r2SCAN predicts that the Ru4Ti3Zn (01-12) surface in #166 (top layer half a plane of Ti, then 2 Ru) has an out-of-plane displacement of outer titanium atoms (positive away from the slab centre) of -0.29 Å. r2SCAN gives the B2Ru3Y (0001) surface in #191 (top layer half a plane of YB2, then 3 Ru) an out-of-plane displacement of outer yttrium atoms (positive away from the slab centre) of 0.01 Å and an out-of-plane displacement of outer boron atoms (positive away from the slab centre) of -0.28 Å.